lithium indium oxide (I41/amd) (+2% [001] uniaxial strain) was studied in PET-OMAD-S (machine-learned potential), where its elastic strain energy equals 0.980 meV atom⁻¹ and its uniaxial stress (tension positive) equals 1.312 GPa.
Within DFT (r2SCAN), β-germanium(IV) nitride (P63/m) (under biaxial strain of +3% in the (0001) plane) is found to have an elastic strain energy of 29.40 meV atom⁻¹ and an average in-plane normal stress (+ tensile, − compressive) of 12.23 GPa.
Within BKS (force field), β-quartz silicon dioxide (under biaxial strain of -3% in the (11-20) plane) is found to have an elastic strain energy of 17.50 meV atom⁻¹ and an average in-plane normal stress (+ tensile, − compressive) of -6.628 GPa.
Within PBE+D3(BJ), Mo3S6Se2W (Cm) (under biaxial strain of +4.5% in the (100) plane) is found to have an elastic strain energy of 54.86 meV atom⁻¹ and an average in-plane normal stress (+ tensile, − compressive) of 10.31 GPa.
ordered Ge0.5Si2.5N4 (Pm) (under biaxial strain of -2.4% in the (100) plane) was studied in DFT (PBEsol), where its elastic strain energy equals 18.14 meV atom⁻¹ and its average in-plane normal stress (+ tensile, − compressive) equals -11.51 GPa.
Within SevenNet-l3i5+D3(BJ) (machine-learned potential), AlIn2O6Sc (R3) (under uniaxial strain of +3% in the [1-100] direction, other dimensions fixed) is found to have an elastic strain energy of 9.326 meV atom⁻¹ and a uniaxial stress (tension positive) of 8.553 GPa.
GeSi5 (C2/m) (under biaxial strain of +1.2% in the (100) plane) was studied in GFN1-xTB (tight binding), where its elastic strain energy equals 2.798 meV atom⁻¹ and its average in-plane normal stress (+ tensile, − compressive) equals 1.633 GPa.
Within PET-OMat-S (machine-learned potential), aluminium tantalate (Pbcn) (-2% [010] uniaxial strain) is found to have an elastic strain energy of 4.145 meV atom⁻¹ and a uniaxial stress (tension positive) of -6.535 GPa.
Within DFT (PBEsol), ordered Sn0.5Ge0.5O2 (P2/c) (under biaxial strain of -2.4% in the (100) plane) is found to have an elastic strain energy of 12.31 meV atom⁻¹ and an average in-plane normal stress (+ tensile, − compressive) of -7.997 GPa.
δ-WN (P-6m2) (-3% biaxial strain in the (0001) plane) was studied in PET-MAD-S 1.6 (machine-learned potential), where its elastic strain energy equals 38.29 meV atom⁻¹ and its average in-plane normal stress (+ tensile, − compressive) equals -22.09 GPa.
Within DFT (PBEsol), Cd3SeTe2 (Cm) (-0.5% [001] uniaxial strain) is found to have an elastic strain energy of 0.081 meV atom⁻¹ and a uniaxial stress (tension positive) of -0.116 GPa.
YScO3 (P63/mmc) (-1.5% biaxial strain in the (0001) plane) was studied in PET-OMat-S+D3(BJ) (machine-learned potential), where its elastic strain energy equals 5.772 meV atom⁻¹ and its average in-plane normal stress (+ tensile, − compressive) equals -4.700 GPa.